Calculated properties

- Ba3Ti2O7 (Fmm2), at 7.5 GPa: r²SCAN mean atomic volume 13.6 Å^3/atom
- Mo2AlRh (Cmmm): LDA mean atomic volume 14.3 Å^3/atom